Calculated properties

Task: estimate the GGA-PBE result for hexagonal Ga3Ru2 (P6_3/mmc).
Answer: formation energy per atom -0.1 eV/atom

Task: estimate the GGA-PBEsol result for AgGaO2 (P63/mmc) (on the lattice of AgAlO2).
Answer: static ε_r 12

Q: What does PET-OMat-S (machine-learned potential) give for orthorhombic ZrPbLi2Se4 (Pmm2)?
A: The formation energy per atom is -1.1 eV/atom.

Q: What does PET-MAD-S 1.6+D3(BJ) (machine-learned potential) give for Cd2ZnTe3 (Cm) (Cm order)?
A: The transverse sound velocity v_t of the polycrystalline aggregate is 1.663 km s⁻¹ and the Θ_D (elastic) is 174.6 K.

Q: What does SevenNet-0 (machine-learned potential) give for orthorhombic Ta2FeScO8 (Imm2)?
A: The V/N is 12 Å3/atom.

Task: estimate the HSE03 result for rhombohedral Ga2PSb (R3m) (at the lattice parameters of In2PSb).
Answer: theoretical energy gap 0.0 eV

Task: estimate the PET-OMat-S (machine-learned potential) result for cubic RhMn3N (Pm-3m) (at a pressure of 6 GPa).
Answer: V/N 11 Å3/atom

Q: What does PET-OMat-S (machine-learned potential) give for orthorhombic VZrSi4 (F222) (remark: without LO-TO splitting)?
A: The highest-frequency Γ mode without LO–TO splitting is 431 cm-1.

Q: What does HSEsol give for cubic LaF3 (lanthanum fluoride) (Pm-3m)?
A: The theoretical energy gap is 8.8 eV.
Experiment gives LaF3 (P-3c1) a band gap of 9.7 eV.

Task: estimate the PBE0 result for TiSiO4 (Cmmm).
Answer: theoretical E_g (direct) 3.410 eV

Q: What does r²SCAN give for monoclinic RbOH (rubidium hydroxide) (P2_1/m) (+0.75% biaxial strain parallel to (010))?
A: The theoretical energy gap is 3.9 eV.

Q: What does GGA-PBEsol give for cubic Ga2PdLi (Fm-3m)?
A: The electronic density of states near the Fermi level (within about 0.2 eV) is 0.230 states/eV per atom and the mean Fermi velocity ⟨v_F⟩ is 10.54 10⁵ m/s.

Q: What does r²SCAN give for orthorhombic MnCs2Te2 (Ibam) (-1.5% uniaxial strain parallel to [010])?
A: The magnetization M is 1.0 μB/atom.

Task: estimate the GGA-PBE result for orthorhombic SnTiBa2O6 (Pmm2) (-1% biaxial strain parallel to (001)).
Answer: distance from Ba to its farthest first-shell neighbor 2.990 angstrom and out-of-plane strain normal to (001) 0.918 %

Task: estimate the GGA-PBEsol result for tetragonal GeBiGaSe4 (I-4m2) (at the lattice parameters of GeBiSbSe4).
Answer: mean nearest-neighbour (NN) spacing 2.746 angstrom and mean distance between the gallium site and the 6 closest atoms 2.770 angstrom

Task: estimate the r²SCAN result for gamma-Nb4N3 (I4/mmm) (at a pressure of 4 GPa).
Answer: lattice constant a 4.376 angstrom, cell parameter along the c axis 8.579 angstrom, calculated density 8.364 g/cm^3, mean nearest-neighbour (NN) spacing 2.164 angstrom and mean distance between the Nb site and its first-shell neighbors 2.184 angstrom
In the lab, Nb4N3 (γ, I4/mmm) at ambient pressure shows a = 4.386, c = 8.683 Å. In the lab, NbN0.75 (alloy, γ, I4/mmm) at ambient pressure shows a density of 8.32 g/cm³ (pycnometric).

Task: estimate the WC result for monoclinic Mo5W2 (C2/m) (-1% uniaxial strain parallel to [001]).
Answer: V/N 16 Å3/atom

Task: estimate the PBE+D3(BJ) result for monoclinic W4As3Te2I3 (Pm) (at the lattice parameters of W4As3Te2Br3) (remark: doubtful).
Answer: mean distance between the iodine site and the 3 closest atoms 2.833 angstrom

Task: estimate the GGA-PBEsol result for rhombohedral Mg2GeSiO6 (R3) (+2% biaxial strain parallel to (0001)).
Answer: lattice constant a 4.959 angstrom, cell parameter along the c axis 13.52 angstrom, calculated density 4.243 g/cm^3, mean nearest-neighbour (NN) spacing 1.872 angstrom, shortest bond length from Si to its first coordination sphere 1.794 angstrom and distance from Si to its farthest first-shell neighbor 1.860 angstrom

Task: estimate the GGA-PBE result for monoclinic AgKH2O2 (Pm).
Answer: theoretical energy gap 1.1 eV

Q: What does PET-OMat-S (machine-learned potential) give for monoclinic Mo4As3P (C2) (+0.5% biaxial strain parallel to (100))?
A: The V/N is 16 Å3/atom.

Q: What does SevenNet-0 (machine-learned potential) give for monoclinic Ge2SSe3 (C2) (-1% biaxial strain parallel to (100))?
A: The V/N is 28 Å3/atom.

Q: What does GGA-PBEsol give for hexagonal lanthanum oxide (+3% uniaxial strain parallel to [11-20])?
A: The lattice constant a is 3.887 angstrom, the cell parameter along the c axis is 5.996 angstrom, the calculated density is 6.746 g/cm^3, the mean nearest-neighbour (NN) spacing is 2.405 angstrom, the shortest bond length from La to its first coordination sphere is 2.357 angstrom and the distance from La to its farthest first-shell neighbor is 2.761 angstrom.
As measured, unstrained La2O3 (hexagonal A-type, P-3m1) has a = 3.938, c = 6.128 Å. As measured, unstrained La2O3 (hexagonal, P-3m1) has a density of 6.51 g/cm³ (X-ray).

Q: What does GGA-PBE give for Co4GeSi3 (R3) (+1% uniaxial strain along [1-100])?
A: The average Poisson strain is -0.275 %.